formula	symmetry	system	method	remark	result
rhombohedral TeO3	R-3c	under 4 GPa pressure	HSE06	-	calculated direct band gap 3.177 eV
rhombohedral Cd3SnTe4	R-3m	using the Pb3SnTe4 cell parameters	MACE-MPA-0 (machine-learned potential)	without LO-TO splitting	top zone-centre optical mode 84 cm^-1
tetragonal MgZn4SSe4	I-4m2	-	LDA	doubtful: the result may owe much to the strain of another method's geometry	calculated E_gap 1.36 eV
monoclinic In2BiSbSe4	P2/m	-	PBEsol	-	lowest optical phonon frequency at Γ (imaginary shown as negative) 41.27 cm^-1
tetragonal Hf3NbCN2	I4mm	-	PBEsol	-	calculated E_gap 0.00 eV
Ag5In	P4/mmm	-	PBEsol	-	near-Fermi-level density of states (DOS, window half-width ≈ 0.2 eV) 0.286 states/eV per atom; direction-averaged Drude plasma frequency 8.072 eV; intraband plasma frequency ω_p (E ∥ ab) 8.149 eV; c-axis unscreened plasma energy 7.916 eV; ⟨ρλ⟩ (orientational average) 9.695 10⁻¹⁶ Ω m²; in-plane ρλ product 9.368 10⁻¹⁶ Ω m²
cubic SnSTe	F-43m	-	vdW-DF-C09	-	near-Fermi-level density of states (DOS, window half-width ≈ 0.4 eV) 0.333 states/eV per atom
rhombohedral CsRhTe2	R-3m	-	PBEsol	-	V/N 29.8 Å³ per atom
Tl3Ga3S3Te2Se	P31m	-	r2SCAN+D3(BJ)	-	V/N 27.8 Å³ per atom
Cs2LiAg3F6	C2	-	PBEsol	doubtful	m_h* (harmonic average over directions) 3.227 m_0
cubic WAgNi4	F-43m	-	SevenNet-0 (machine-learned potential)	-	speed of sound (longitudinal, polycrystalline) 4.979 km/s; S-wave velocity of the polycrystalline material 2.175 km/s; Debye temperature derived from elastic moduli 314.4 K
tetragonal Ba3MgN2O	P4/mmm	-	SevenNet-0 (machine-learned potential)	-	C44 25.13 GPa; ν_H 0.312; speed of sound (longitudinal, polycrystalline) 4.186 km/s; S-wave velocity of the polycrystalline material 2.187 km/s; Debye temperature derived from elastic moduli 253.8 K